First-principles data

| Formula | Space group | Method | Remark | Mixing energy relative to Zr₂MoO₆ and Hf₂MoO₆ in the C2/m structure [meV atom⁻¹] |
|---|---|---|---|---|
| monoclinic Hf1 Mo1 O6 Zr1 | #8 | hybrid DFT (HSE06) | doubtful: it includes the strain energy of another functional's geometry | 0.478 |